At the r2SCAN+rVV10 level, a monolayer of Ga2Se2Te adopting the α-In2Se3 structure, layer sequence Te–Ga–Se–Ga–Se from top to bottom (homogeneous switching, fixed lattice constants, start: fourfold cation beneath, sixfold above, s = all-atom path length, polar state with fourfold cation beneath) (remark: not checked against measurements) shows an electrostatic potential difference Δφ at reaction coordinate s = 2.52 Å, vacuum above minus below of 0.34 V, an electrostatic potential difference Δφ at reaction coordinate s = 2.83 Å, vacuum above minus below of 0.55 V, an electrostatic potential difference Δφ at reaction coordinate s = 3.24 Å, vacuum above minus below of 0.80 V, an electrostatic potential difference Δφ at reaction coordinate s = 3.64 Å, vacuum above minus below of 1.04 V, an electrostatic potential difference Δφ at reaction coordinate s = 4 Å, vacuum above minus below of 1.27 V and an electrostatic potential difference Δφ at reaction coordinate s = 4.35 Å, vacuum above minus below of 1.43 V.

At the HISS level, an As dangling bond (backed by two Ga and one As) with Se in place of the As near the interface of Al2O3 on As-terminated GaAs(001) (1.2 Å inside GaAs from interface 2, where its bottom As-terminated (001) surface meets Al2O3) (remark: one site in one model; not checked against measurements) shows a passivation reaction energy (negative if exothermic) exchanging atoms with trigonal Se and grey As (Fermi level at mid-gap of GaAs) of -0.31 eV.

At the HSE level, N on O's site near the interface of SiO2 on the polar faces of GaN (1.3 Å into the amorphous SiO2 from interface 1, the Ga face, (0001), of GaN against SiO2, at a site bonded to 1 Ga + 1 Si, Fermi level at the VBM of GaN, against N2 molecules and O2 molecules) (remark: one site in one model; includes a wider rearrangement of the stack; not converged with the cell's size; not checked against measurements) shows an E_f (q = +3) of 1.70 eV.

At the GGA-PBEsol level, manganese diffusion along the (10-12)[1-210] symmetric tilt grain boundary in hexagonal close-packed ruthenium (remark: the same calculation in r2SCAN missed its lab check; may depend on the cell's width) shows a minimum activation energy over directions, referenced to bulk diffusion of -1.44 eV and an effective boundary activation energy with segregation, Qgb + E_seg, minus the bulk activation energy (lowest-Q direction) of -1.97 eV.

According to r²SCAN, vacancy-mediated gallium diffusion in Ti3SiC2 (titanium silicon carbide) (P6_3/mmc) (substitutional on the Si site, paired with V_Si) has a Bader atomic charge of gallium in the transition-state configuration of -0.96 e, a μ(Ga) at the transition state of 0 μB, a relaxation volume at the saddle point of 4.3 Å^3, a minimum Ga-Si distance at the transition state of 2.45 Å and a minimum Ga-Ti distance at the transition state of 2.52 Å.

According to DD-PBE0 on HSE06 geometries, a pair made of an oxygen vacancy and a substitutional magnesium impurity at the titanium site (V_O–Mg_Ti) in tetragonal STO (I4/mcm) (charge +1, spin 1/2, on the O site with 4 Sr and 2 Ti at a mean 2.49 Å, about C1 symmetry, nucleus: O with 2 Ti at 1.95 to 2.23 Å and 3 Sr at 2.63 to 2.89 Å, with the most spin, mean of 2 alike) (remark: this charge is never the stable one; some of the distortion may be the host's own) has a ¹⁷O isotropic hyperfine coupling constant of -39.9 MHz, an anisotropic ¹⁷O hyperfine coupling constant b (A∥ = a + 2b) of -72.0 MHz, a ¹⁷O quadrupolar coupling constant CQ of -7.03 MHz and an integrated spin magnetization in the atom's Voronoi volume of 0.457 electrons.

At the r2SCAN+rVV10 level, the etch step (*N)(*O)2Si(NH2) + HF(g) → (*N)(*O)SiF(NH2) + *OH (HF breaking the Si-O back bond, with a neighbouring group of the surface as the proton's relay) on amorphous Si2N2O surface with 1.7 NH2/nm², 3.4 OH/nm² and 3.4 NH/nm² (1.18 nm² slab cell, reaction at the Si with starting bonds of 1.63 and 1.64 Å to O and 1.71 and 1.72 Å to N, of which the 1.63 Å one is cleaved) (remark: its edge-sharing tetrahedra may be unusually reactive; one patch of a glass that a learned potential made; one site of one small amorphous model; the surface is metastable, as it has a lower form) shows a shift in the cell's outward dipole moment in the adsorbed-product state, referenced to the surface before the step of 0.01 e Å.

According to HSE06 + one-dimensional multiphonon theory, a substitutional vanadium impurity at the yttrium site in cubic yttria (Y sublattice position coordinated by 6 O atoms, mean separation 2.28 Å, total spin magnetization 1 μB (charge state +1), 2 μB (charge state 0)) (remark: a real capture probably passes through an excited state; other routes probably dominate; depends on where the coupling is taken; such values missed their lab check badly, and real capture can be far faster) has a σn (direct multiphonon, 300 K, q = +1) of 2.7e-18 cm², a σn (direct multiphonon, 150 K, q = +1) of 1.5e-18 cm², a σn (direct multiphonon, 450 K, q = +1) of 1.1e-17 cm², an electron capture coefficient Cn at room temperature by direct multiphonon capture, initial charge state +1 of 4.5e-11 cm³/s and an activation energy of the electron capture cross-section near 300 K, charge state +1 of 0.06 eV.

According to PBEsol on HSE06 geometries, a pair made of an oxygen vacancy and a substitutional barium impurity at the hafnium site (V_O–Ba_Hf) in monoclinic hafnia (P2_1/c) (charge -1, spin 1/2, on the O site with 3 Hf at a mean 2.08 Å, about C1 symmetry, nucleus: Hf with 7 O at 2.03 to 2.26 Å, 3.5 Å from the atom with the most spin) has an integrated spin magnetization in the atom's Voronoi volume of 0.009 electrons.

At the r2SCAN ΔSCF on r2SCAN+rVV10 geometries level, a surface O atom (bonded to 2 Al, and to Si of the adsorbate; 1.9 Å below the adsorbate-free surface's top heavy atom) beside reacted SiHCl3 (split into Cl2HSi (on O) and Cl (on Al)) on F/a-Al2O3 at 7.2 F atoms nm⁻² (at a coverage of 0.90/nm²) (remark: its lab check passed, but had no case like this; one small patch, and a learned potential made the glass; the surface is metastable, as it has a lower form; other products may be lower) shows an O 1s binding energy (referenced to the vacuum level of the adsorbate-free surface, calibrated to one measured line) of 538.69 eV, a binding energy offset of the oxygen 1s photoemission peak from the substrate's own peak of 0.97 eV, an initial-state contribution to the substrate-referenced oxygen 1s binding-energy shift of 0.90 eV and a final-state term of ΔEB(O 1s) relative to the substrate peak of 0.07 eV.

According to harmonic transition-state theory on RPBE//rev-vdW-DF2, the H2* + Cl* → HCl* + H* step on Al/Rh-terminated RhAl(110) bearing a Cl precoverage of 6.9 atoms per nm² (1.01 nm² of surface per periodic cell) (remark: an adsorbed state may be short-lived) has a log10 of the reverse reaction rate per site in s⁻¹ at unit coverages and 300 °C of 8.8.

At the ωB97M-V/C-PCM//B3LYP-D4 level, the aqueous cleavage of the Si-Br bond of Si(SiH3)3-Br (a cluster model of silicon after a halogen's etch) by F⁻ (no further explicit waters, etchant at 1 mol/L, direct path with no adduct) (remark: this method missed its lab check; rough, as its top isn't a saddle; with so few waters the barrier may be far off) shows a Gibbs free energy of activation ΔG‡ at 25 °C for the greatest climb from the reactants or any previously reached minimum of 20.0 kJ/mol and a base-10 logarithm of the per-bond Eyring rate in s⁻¹ at 25 °C and an etchant concentration of 1 mol L⁻¹ of 9.3.

At the harmonic transition-state theory on r2SCAN+rVV10//rev-vdW-DF2 level, the reaction Ti(N(CH3)2)4* → Ti(CH3NCH2)(N(CH3)2)3* + H* on Si/Ti-terminated C54-TiSi2(131) (axes a < b < c) (remark: the same calculation in rev-vdW-DF2 missed its lab check on barriers) shows a log10(k1/s⁻¹), forward step, T = 200 °C of 4.1, a log10(k1/s⁻¹), forward step, T = 300 °C of 5.7, a log10(k1/s⁻¹), forward step, T = 400 °C of 6.8, a log10 of the reverse reaction rate per site in s⁻¹ at unit coverages and 300 °C of 1.8 and a log10 of the reaction probability per gas-surface collision at 300 °C of 0.0.

According to r²SCAN, an O atom (bonded to 2 In, 1 Ga and 1 Zn; 3.25 Å from the defect) at an O vacancy with one H 3.4 Å away (charge -1; as H on metal; the missing O was bonded to 3 In and 1 Zn; the metals nearest to the vacant site are Ga at 1.6 Å, In at 1.7 Å, In at 2.4 Å, Zn at 3.0 Å and In at 3.6 Å) in amorphous indium gallium zinc oxide with an atomic ratio of In:Ga:Zn = 2:1:1 (remark: such values missed their lab check; a learned potential made the glass; metals trap two of the electrons, and in HSE06 such forms are almost never as stable as charge +1) has a C_Q(¹⁷O) of -3.71 MHz and a quadrupolar asymmetry parameter ηQ of 0.74.

At the DD-RSH-CAM level, nitrogen in an interstitial position (N_i) in trigonal tellurium (P3_121) (remark: an unsure finite-size correction; a lower state may be missing; unreliable, as a larger cell changes the relaxation energy greatly; this method missed its lab check on levels) shows an E_rel (e⁻ capture at q = 0) of 0.48 eV.

According to rev-vdW-DF2, RuCl₂(CO)(a) → RuCl₂(a) + CO(a), RuAl(110), Al/Ru termination (remark: the saddle has no imaginary mode on a rigid slab; the saddle is mainly another motion than the bond's breaking) has a Ru-C bond length in the transition state (breaking bond) of 2.96 Å, a net adsorbate charge at the transition state from Bader analysis of -1.82 e and a ZPE correction to Ea,fwd of 0.00 eV.